Calculated properties

formula & space group & system & theory & remark & result \\
\hline
H$_{2}$F$_{3}$⁻-induced splitting of Si(OH)$_{3}$-OSiH$_{3}$ (SiO$_{2}$ model cluster) at its Si–O bond under aqueous conditions & - & 3 extra explicit H2O, [etchant] = 1 M, associative pathway & ωB97M-V/C-PCM//B3LYP-D4 & this method missed its lab check; in ωB97M-V/SMD it lies below a neighboring minimum, so is no barrier from that side & Gibbs free energy change at 25 °C on going from the separated reactants to transition state 4 (breaking of the Si-O bond) 40.0 kJ/mol \\
hexagonal AlN & P6$_{3}$mc & cleavage fracture on a (10$\bar{1}$0) plane decorated with Sc_Al substitutional defects, wurtzite-type, 1 Sc per 4 planar primitive cells (1.62 at./nm²), electrically neutral cell, fracture through the 1.79 Å gap between atomic planes, Al and N in the outermost layer of each face & r2SCAN meta-GGA & not checked against measurements; may depend on the slab's thickness & relaxed ΔW$_{sep}$ per Sc atom (bulk-to-surface E$_{seg}$, negative if embrittling) -1.04 eV; change in relaxed work of separation ΔW$_{sep}$/W$_{sep}$,0 relative to the pure crystal -5.6 %; energy per unit cross-sectional area to cleave into two relaxed surfaces 4.57 J/m2 \\
cubic diamond (C) & - & substitutional Ru atom, charge-state-specific ground-state geometry & HSE06 hybrid DFT & - & change in defect formation energy at -1.5% volumetric strain under hydrostatic deformation, charge state 0 536 meV; change in defect formation energy at +1.5% volumetric strain under hydrostatic deformation, charge state 0 -521 meV; change in defect formation energy at -2% biaxial strain in the (001) plane, most favorable orientation, charge state 0 1273 meV; change in defect formation energy at +2% biaxial strain in the (001) plane, most favorable orientation, charge state 0 -1206 meV; E$_{form}$(ε = -1%) − E$_{form}$(ε = 0), uniaxial σ ∥ [110], q = 0, lowest-energy orientation 309 meV; E$_{form}$(ε = +1%) − E$_{form}$(ε = 0), uniaxial σ ∥ [110], q = 0, lowest-energy orientation -304 meV \\
S at the Σ = 9 (221)[1$\bar{1}$0] symmetric tilt grain boundary in fcc Rh & - & interstitial site, solute coverage 2.31 atoms/nm² & LAK + Landauer transport & the same calculation in r2SCAN missed its lab check on pure metals' clean boundaries; may not be converged & solute-induced increase in specific grain boundary resistance 0.088 fΩ m²; area-specific resistance 0.484 fΩ m²; mean electron reflectivity 52.4 %; area-normalised Landauer conductance, G/A 1.082 ×10¹⁵ S/m² \\
isolated system of one neutral fluorine atom and one neutral selenium atom & - & b = 0 trajectory on the lowest electronic state found, as a function of relative translational energy & scalar-relativistic LDA & not checked against measurements & r$_{min}$ at 1 eV 1.315 Å; r$_{min}$ at 3 eV 1.272 Å; r$_{min}$ at 10 eV 1.174 Å; r$_{min}$ at 30 eV 1.031 Å; r$_{min}$ at 100 eV 0.836 Å; r$_{min}$ at 300 eV 0.633 Å \\
gaseous MoCl3(OtBu) & - & name: (tert-butoxo)trichloromolybdenum & ωB97M-V//ωB97X-D3(BJ) & - & spin multiplicity of the lowest electronic state 3 \\
V_O near the a-SiO$_{2}$/a-InGaZnO$_{4}$ interface & - & interface 1, depth 3.2 Å into a-SiO$_{2}$, 2 silicon neighbors & HISS & one site in one model; one charge is only metastable; includes a wider rearrangement of the stack; not converged with the cell's size; the same calculation in HSE06 missed its lab check & (+2/+1) charge transition level above the VBM of amorphous InGaZnO$_{4}$ 5.60 eV; (+2/0) charge transition level above the VBM of amorphous InGaZnO$_{4}$ 3.60 eV \\
bare Al(111) surface & - & recoil ejection of Al from the surface, kick 25° from the outward normal at a random open azimuth to the Al atom, which has 9 Al-Al bonds to the surface and is outermost, 0.83 nm² cell at 0 K, one trajectory after a recoil of 5.38 eV & r2SCAN molecular dynamics & - & instantaneous E$_{k}$ of Al in the surface-normal direction at 75.45 fs 1.51 eV; instantaneous E$_{k}$ of Al in the surface-normal direction at 92.78 fs 1.00 eV; instantaneous E$_{k}$ of Al in the surface-normal direction at 115.39 fs 0.65 eV; instantaneous E$_{k}$ of Al in the surface-normal direction at 140.2 fs 0.47 eV \\